{"compound": "orthorhombic C₂H₄AlCl₄Cu", "space_group": "Pna2₁", "method": "r²SCAN+rVV10", "Cu-site Vzz [×10²¹ V/m²]": 5.42, "EFG asymmetry parameter η at the Cu site": 0.29, "magnitude of the Cu quadrupole coupling constant [MHz]": 28.8, "Cu NQR frequency ν_NQR (highest line) [MHz]": 14.6, "Al-site Vzz [×10²¹ V/m²]": 1.29, "EFG asymmetry parameter η at the Al site": 0.89}
{"compound": "Pd2Si3", "space_group": "P63/mmc", "method": "r2SCAN meta-GGA", "Pd-site Vzz [×10²¹ V/m²]": -1.52, "EFG asymmetry parameter η at the Pd site": 0.00, "magnitude of the Pd quadrupole coupling constant [MHz]": 24.2, "Pd NQR frequency ν_NQR (highest line) [MHz]": 7.27}
{"compound": "rhombohedral TiSe₂", "space_group": "R-3m", "method": "r²SCAN+rVV10", "Ti-site Vzz [×10²¹ V/m²]": -2.29, "EFG asymmetry parameter η at the Ti site": 0.00, "magnitude of the Ti quadrupole coupling constant [MHz]": 13.7, "Ti NQR frequency ν_NQR (highest line) [MHz]": 2.93, "Se-site Vzz [×10²¹ V/m²]": -4.43, "EFG asymmetry parameter η at the Se site": 0.01}
{"compound": "RbPdNp2S4", "space_group": "Cmcm", "method": "r2SCAN meta-GGA", "Rb-site Vzz [×10²¹ V/m²]": -2.00, "EFG asymmetry parameter η at the Rb site": 0.33, "magnitude of the Rb quadrupole coupling constant [MHz]": 6.47, "Rb NQR frequency ν_NQR (highest line) [MHz]": 3.29}